First-principles data

r2SCAN+SOC run on CdAs2 (I4122) (remark: The undoped crystal's own electrons and holes change the coefficient by 10 μV/K or more up to 10¹⁸ per cm³ at 600 K and up to 10¹⁹ at 900 K, and the second set's often at heavier doping and lower temperature too. Those values, of which some even have their sign reversed, hang on the gap, and on giving electrons and holes the same relaxation time. r2SCAN usually makes a gap too narrow. HSE06 gives these bands a gap of 0.93 eV) finished: n_i at 300 K = 3.2e+13 cm⁻³, n_i at 600 K = 6.4e+16 cm⁻³, n_i at 900 K = 1.1e+18 cm⁻³
r²SCAN run on Ba2SrF8 (C2/m, #12) finished: phonon free energy at 50 K = 35 meV per atom, phonon free energy at 100 K = 31 meV per atom, phonon free energy at 200 K = 14 meV per atom, phonon free energy at 298 K = -14 meV per atom, phonon free energy at 600 K = -142 meV per atom, phonon free energy at 1000 K = -370 meV per atom